Simulation summary

With r²SCAN+rVV10, we obtain for LaPSeS3 (Pnnm) a mass per unit volume of 3.86 g/cc, an energy above the lowest-energy combination of other phases of 32 meV atom⁻¹ and a cohesive energy of 4.53 eV atom⁻¹.
Calculations on monoclinic Be(BF4)F (Cc) with r²SCAN+rVV10 yield a mass per unit volume of 2.41 g/cc and a cohesive energy of 5.31 eV atom⁻¹.
With r²SCAN+rVV10, we obtain for orthorhombic CsSnSb (Pnma) a mass per unit volume of 4.54 g/cc and a cohesive energy of 2.74 eV atom⁻¹.
With r²SCAN+D4, we obtain for (N2O4)(Br2) (P-1) a mass per unit volume of 2.73 g/cc and an energy above the lowest-energy combination of other phases of 29 meV atom⁻¹.